Simulation summary

LDA predicts that Ba₂Cd₂Au₄ZnHg [C222] (remark: doubtful: it includes the strain energy of another functional's geometry) has a formation energy of -0.46 eV/atom.
r2SCAN+D3(BJ) gives In2Al2As3P [Amm2] a formation energy of -0.49 eV/atom.
PBEsol gives Cs2MoCl4Br2 [I4/mmm] a formation energy of -1.46 eV/atom.
r2SCAN gives ordered YTe₀.₅Se₀.₅ [P4mm] a formation energy of -1.73 eV/atom.
PET-MAD-S 1.6+D3(BJ) (machine-learned potential) predicts that AuInTe₂ [I-42m] has a formation energy of -0.28 eV/atom.
PBEsol gives Rh₂PdSb [I4/mmm] a formation energy of -0.28 eV/atom.
LDA gives Ti4N3O [Cmmm] a formation energy of -2.40 eV/atom.
r2SCAN predicts that La₂IrNi₂ [Immm] has a formation energy of -0.47 eV/atom.
HSE06 predicts that In₄N₂PBi [P3m1] has a formation energy of 0.18 eV/atom.
SCAN predicts that BaFe2Se4 [I4/m] (remark: not the ground state; doubtful: it includes the strain energy of another functional's geometry) has a formation energy of -0.87 eV/atom.
LDA predicts that MoZn₂Ga [P4/mmm] has a formation energy of -0.06 eV/atom.
SG4 predicts that CsKTe [P4₂/mmc] has a formation energy of -0.91 eV/atom.
LDA gives Ba₂TiS₂Se₂ [I4/mmm] (remark: doubtful: it includes the strain energy of another functional's geometry) a formation energy of -2.01 eV/atom.
MS2 predicts that ScBiO₄ [C2/c] (remark: doubtful: it includes the strain energy of another functional's geometry) has a formation energy of -2.09 eV/atom.
r2SCAN predicts that ScZn₂In [P4/mmm] has a formation energy of -0.33 eV/atom.
r2SCAN+rVV10 predicts that ZrVNi2Ge4 [P4mm] has a formation energy of -0.42 eV/atom.
HSE06 predicts that Mo2SiP [P4mm] has a formation energy of -0.48 eV/atom.
SevenNet-l3i5+D3(BJ) (machine-learned potential) gives Na₂TaBiO₆ [R3] a formation energy of -1.93 eV/atom.
PBEsol predicts that Rb₂GeSeTe [P2₁/m] has a formation energy of -0.73 eV/atom.
PET-MAD-S 1.6 (machine-learned potential) gives Cd₅SSe₃Te [R3m] a formation energy of -0.72 eV/atom.
HSE06 gives ordered In₀.₇₅Al₀.₂₅Sb [R3m] a formation energy of -0.23 eV/atom.
optB88-vdW gives Y₂TaNbSi₂ [P-4m2] a formation energy of -0.61 eV/atom.
r2SCAN predicts that Ti₂Pt₂NiCuAl₂ [P-4m2] has a formation energy of -0.81 eV/atom.
r2SCAN predicts that MnCo₂S₄ [P-1] (remark: not the ground state; doubtful: it relaxed to a cell whose proportions differ from the given one's by over 8%) has a formation energy of -0.67 eV/atom.